{"formula": "clean NiSi(010) surface (indexed in Pnma with b as the shortest axis)", "case": "Si atom (in H7NSi3; bonded to 2 H and N, and to Si and Ni of the surface) of reacted trisilylamine (split into H7NSi3 (on Ni and Si), H (on Si) and H (on Ni)), adsorbed at a surface density of 0.89 × 10¹⁴ per cm²", "xc": "r2SCAN+rVV10", "remark": "the thin slab distorts; the surface is metastable, as it has a lower form; other products may be lower", "min. Si-H bond distance [angstrom]": 1.49, "longest Si-H bond distance [angstrom]": 1.61, "Si-N bond distance [angstrom]": 1.84, "Si–Si(surface) bond distance [angstrom]": 2.37, "Si–Ni bond length to the surface [angstrom]": 2.54, "height above the topmost non-hydrogen atom of the adsorbate-free surface [angstrom]": 1.7}